DFT results

Within r²SCAN, α-cristobalite GeO2 is found to have a conduction-band effective mass of 0.44 m_0.

NaScS2 [P3m1] was studied in r²SCAN, where its conduction-band effective mass equals 0.85 m_0.

monoclinic Rb2K2AgAuP2 [#6] (superlattice, 2/2 stacking) was studied in HSE, where its conduction-band effective mass equals 0.37 m_0.

rhombohedral NaRhSe2 (sodium rhodium selenide) [#166] was studied in LAK, where its conduction-band effective mass equals 0.33 m_0.

Within WC, rhombohedral ordered Na0.5Li0.5TaO3 [#146] (superlattice, 2/2 stacking) is found to have a conduction-band effective mass of 0.75 m_0.

Within r²SCAN, monoclinic NaLiLaBiSe4 [#6] (superlattice, 2/2 stacking) (remark: doubtful) is found to have a conduction-band effective mass of 0.35 m_0.

Within r²SCAN, monoclinic ordered PtSn0.5Ge0.5O [#7] (superlattice, 1/1 stacking) is found to have a conduction-band effective mass of 0.29 m_0.

monoclinic ordered Ba0.5Ca0.5ZnBiH [#6] (superlattice, 1/1 stacking) was studied in GGA-PBEsol, where its conduction-band effective mass equals 0.04 m_0.

Within GGA-PBEsol, delafossite AgAlO2 [#166] is found to have a conduction-band effective mass of 0.50 m_0.

Within r²SCAN, Sc2AlGaN4 [Pm] (2 + 2 superlattice) is found to have a conduction-band effective mass of 0.34 m_0.

K6OSeS [P3m1] (1 + 1 superlattice) was studied in optB88-vdW, where its conduction-band effective mass equals 0.32 m_0.

Within r²SCAN, TlRbLi2TeSe [Pmm2] (3 + 3 superlattice) is found to have a conduction-band effective mass of 0.46 m_0.

monoclinic Ba2SrMgSe2S2 [#6] (superlattice, 1/1 stacking) was studied in r²SCAN, where its conduction-band effective mass equals 0.45 m_0.

Ag2InGaO4 [P2/c] (2 + 2 superlattice) was studied in r²SCAN, where its conduction-band effective mass equals 0.32 m_0.

Within r²SCAN, tetragonal ordered Zr0.5Ti0.5SiO4 [#119] (superlattice, 1/1 stacking) (remark: doubtful) is found to have a conduction-band effective mass of 3.97 m_0.

Within r²SCAN, monoclinic ordered PdTe0.5Se0.5S [#4] (superlattice, 2/2 stacking) is found to have a conduction-band effective mass of 0.58 m_0.

tetragonal ZrSnSe4 (zirconium tin selenide) [#82] was studied in GGA-PBEsol, where its conduction-band effective mass equals 0.68 m_0.

Within r²SCAN, monoclinic SrAgBiSe3 (strontium silver bismuth selenide) [#11] is found to have a conduction-band effective mass of 0.28 m_0.

orthorhombic ordered AgAl0.5Ga0.5S2 [#17] (superlattice, 2/2 stacking) was studied in SCAN, where its conduction-band effective mass equals 0.21 m_0.

MgZnS2 [P3m1] (2 + 2 superlattice) was studied in GGA-PBEsol, where its conduction-band effective mass equals 0.21 m_0.

trigonal Sr2MnZnO2S2 [#156] was studied in TM (remark: doubtful), where its conduction-band effective mass equals 0.25 m_0.

cubic InCl (indium chloride) [#225] was studied in HSE, where its conduction-band effective mass equals 0.32 m_0.

tetragonal ordered MgAgAs0.5P0.5 [#129] (superlattice, 2/2 stacking) was studied in mTASK, where its conduction-band effective mass equals 0.06 m_0.

tetragonal ordered InBr0.5Cl0.5 [#123] (superlattice, 1/1 stacking) was studied in HISS, where its conduction-band effective mass equals 0.33 m_0.